Task: estimate the HSE06 with spin-orbit coupling result for HfSnO₄ (Cmmm, orthorhombic).
Answer: relative weight of the Rashba component in the HSE06 conduction-band-edge spin texture 0.00 %, valley splitting at the valence band maximum (HSE06) 0.000 meV and HSE06 lowest direct band gap minus fundamental band gap, both including spin–orbit coupling 0.00 eV

Q: What does HSE06 with spin-orbit coupling give for Bi₃Te₂S (P3̄m1, trigonal)?
A: The relative weight of the Rashba component in the HSE06 conduction-band-edge spin texture is 0.00 %, the valley splitting at the valence band maximum (HSE06) is 0.000 meV and the HSE06 lowest direct band gap minus fundamental band gap, both including spin–orbit coupling is 0.01 eV.